According to DFT-r2SCAN, orthorhombic Eu2Rh3Ga9 [Cmcm] has a formation energy of -0.7 eV/atom.
According to DFT-r2SCAN, tetragonal Cs2CdF4 [I4/mmm] has a formation energy of -2.8 eV/atom.
At the DFT-r2SCAN level, hexagonal ScAgZn6 [P-6m2] shows a formation energy of -0.1 eV/atom.
At the r2SCAN+U level, PuVF6 [C2/m] shows a formation energy of -3.6 eV/atom.
At the DFT-r2SCAN level, NbNi14Cu [P4/mmm] shows a formation energy of 0.0 eV/atom.
According to DFT-r2SCAN, orthorhombic La2Pt6SnSi [Pmmn] has a formation energy of -1.0 eV/atom.
According to r2SCAN+rVV10, K4TlCe3Se8 [R-3m] has a formation energy of -1.7 eV/atom.
At the DFT-r2SCAN level, monoclinic Li5CmO5 [C2/m] shows a formation energy of -2.2 eV/atom.
According to DFT-r2SCAN, tetragonal PaPdP2 [I4/mmm] has a formation energy of -1.0 eV/atom.
At the r2SCAN+rVV10 level, triclinic C6H6AgN3O5 [P-1] shows a formation energy of -0.4 eV/atom.
According to DFT-r2SCAN, rhombohedral YbU4N5 [R-3m] has a formation energy of -1.6 eV/atom.
At the DFT-r2SCAN level, orthorhombic Er2CrS4 [Pca21] shows a formation energy of -1.9 eV/atom.
According to r2SCAN+U, monoclinic Ca2ScWO6 [P21/c] has a formation energy of -3.2 eV/atom.
According to DFT-r2SCAN, NbVW6 [Cmmm] has a formation energy of -0.1 eV/atom.
At the r2SCAN+rVV10 level, trigonal Ra3Te2Se [P-3m1] shows a formation energy of -2.1 eV/atom.
At the DFT-r2SCAN level, orthorhombic ScPd6Ga [Cmmm] shows a formation energy of -0.7 eV/atom.
At the DFT-r2SCAN level, hexagonal UPtSn [P-62m] shows a formation energy of -0.8 eV/atom.
At the r2SCAN+U level, triclinic SrCu2GaF8 [P-1] shows a formation energy of -2.7 eV/atom.
At the DFT-r2SCAN level, cubic Ba2SnRuO6 [Fm-3m] shows a formation energy of -2.2 eV/atom.
At the DFT-r2SCAN level, tetragonal Nb2Ni2Ru [P4/mbm] shows a formation energy of -0.2 eV/atom.
According to DFT-r2SCAN, cubic ScNiCuSn [F-43m] has a formation energy of -0.5 eV/atom.
At the DFT-r2SCAN level, orthorhombic Zr6CuC4 [Cmcm] shows a formation energy of -0.8 eV/atom.
At the DFT-r2SCAN level, tetragonal LiCuIn2S4 [I-4] shows a formation energy of -0.9 eV/atom.
According to DFT-r2SCAN, cubic NaSrCoH6 [F-43m] has a formation energy of -0.5 eV/atom.
At the DFT-r2SCAN level, orthorhombic YPd2Ga [Pnma] shows a formation energy of -0.9 eV/atom.
At the DFT-r2SCAN level, hexagonal Ce3ZnAlS7 [P63] shows a formation energy of -1.9 eV/atom.
At the DFT-r2SCAN level, BaEuAu2 [Pmn21] shows a formation energy of -0.8 eV/atom.
According to r2SCAN+rVV10, triclinic C4H10N14O3 [P-1] has a formation energy of 0.0 eV/atom.
At the DFT-r2SCAN level, NiPd6Al2 [Fmmm] shows a formation energy of -0.6 eV/atom.
According to r2SCAN+rVV10, tetragonal Ba2MnPd3Sb4 [P-4m2] has a formation energy of -0.8 eV/atom.
According to r2SCAN+rVV10, monoclinic Rb3Ac2ScTe6 [C2/m] has a formation energy of -1.6 eV/atom.
At the r2SCAN+rVV10 level, monoclinic Rb2YUS4 [P2/m] shows a formation energy of -2.0 eV/atom.